Simulation summary

ordered Mg₀.₅Zn₀.₅O in R3̄m, rhombohedral, -1.6% biaxial strain in the (0001) plane | PBE | static dielectric constant 16.4
ordered ZnS₀.₅Se₀.₅ in P3m1, trigonal, +4.5% biaxial strain in the (0001) plane, other dimensions held | PBEsol (remark: doubtful) | static dielectric constant 11.3